CuZnGaS3 (Cm) | HSE06 | ΔHf: -0.8 eV atom⁻¹
YHOS (P21/m) | HSE06 | ΔHf: -2.2 eV atom⁻¹
CuGe2P3 (Imm2) | MS1 (remark: doubtful: it includes the strain energy of another functional's geometry) | ΔHf: -0.1 eV atom⁻¹
SrMg4Ga2 (Cmmm) | optB88-vdW (remark: doubtful: it includes the strain energy of another functional's geometry) | ΔHf: -0.3 eV atom⁻¹
FrKI2 (R-3m) | PET-MAD-S 1.6 (machine-learned potential) | ΔHf: -1.8 eV atom⁻¹
Li2RaGeTe3Se (Cm) | PBEsol | ΔHf: -0.9 eV atom⁻¹
W2Co3Cu2Ni (C2) | LDA (remark: doubtful: it includes the strain energy of another functional's geometry) | ΔHf: 0.1 eV atom⁻¹
Sc2SeS (P63/mmc) | SCAN+rVV10 (remark: doubtful: it includes the strain energy of another functional's geometry) | ΔHf: -2.0 eV atom⁻¹
BaSr2AlO (P4/mmm) | LDA | ΔHf: -1.4 eV atom⁻¹
Hf2N (Pnnm) | HSE06 (remark: doubtful: it includes the strain energy of another functional's geometry) | ΔHf: -1.3 eV atom⁻¹
La2GaAlSi4 (Amm2) | r²SCAN | ΔHf: -0.5 eV atom⁻¹
CaGe2O5 (Pbam) | MACE-MPA-0+D3(BJ) (machine-learned potential) | ΔHf: -2.3 eV atom⁻¹
CaCoGa4 (Cmcm) | WC (remark: doubtful: it includes the strain energy of another functional's geometry) | ΔHf: -0.4 eV atom⁻¹
La2LuNbO7 (Ama2) | HSE06 | ΔHf: -3.5 eV atom⁻¹
MgZrO3 (R3c) | r²SCAN | ΔHf: -3.4 eV atom⁻¹
CaZnTeO5 (C2/c) | PBEsol | ΔHf: -1.8 eV atom⁻¹
ZrSn2S2Se4 (Cm) | LDA (remark: doubtful: it includes the strain energy of another functional's geometry) | ΔHf: -0.7 eV atom⁻¹
Ta2Nb2As7P (P1) | PET-OMat-S (machine-learned potential) | ΔHf: -0.5 eV atom⁻¹
HfTi7Ta4Fe4 (C2/m) | r²SCAN | ΔHf: 0.0 eV atom⁻¹
RbK2OsO4 (I-4m2) | WC (remark: doubtful: it includes the strain energy of another functional's geometry) | ΔHf: -1.5 eV atom⁻¹
VSnS4 (P2/c), sheet, 1 layer | LDA (remark: doubtful: it includes the strain energy of another functional's geometry) | ΔHf: -0.6 eV atom⁻¹
Mg3HgTe2Se2 (Cmm2) | PBEsol | ΔHf: -0.8 eV atom⁻¹
Sc2Pd2Sn (P4/mbm) | HSE06 (remark: doubtful: it includes the strain energy of another functional's geometry) | ΔHf: -1.0 eV atom⁻¹
In3AlGaSbAs4 (Cm) | r²SCAN | ΔHf: -0.4 eV atom⁻¹
TaPd5Al4 (P4/mmm) | rev-vdW-DF2 (remark: doubtful: it includes the strain energy of another functional's geometry) | ΔHf: -0.7 eV atom⁻¹
Pd2Ag7 (P-62m) | PET-OMAD-S (machine-learned potential) | ΔHf: 0.0 eV atom⁻¹
Nb2Te3 (C2/m) | PBEsol | ΔHf: -0.5 eV atom⁻¹
Te2AsPS (C2/m) | r2SCAN+D3(BJ) | ΔHf: 0.0 eV atom⁻¹
FePt2Pd2Ni3 (P2/m) | MACE-MPA-0 (machine-learned potential) | ΔHf: 0.0 eV atom⁻¹
Zr2Ir (I4/mcm) | PET-OMat-S (machine-learned potential) | ΔHf: -0.7 eV atom⁻¹
TaNbPt4Al10 (Cmmm) | BLYP (remark: doubtful: it includes the strain energy of another functional's geometry) | ΔHf: -0.6 eV atom⁻¹
YbPt3 (Pm-3m) | r2SCAN+rVV10 (remark: doubtful: it includes the strain energy of another functional's geometry) | ΔHf: -0.9 eV atom⁻¹